Simulation summary

Calculations on interstitial Na in 2H-WS2 (P63/mmc) with r²SCAN+rVV10 yield a r$_{min}$(Na–S), charge state q = +1 of 2.54 Å.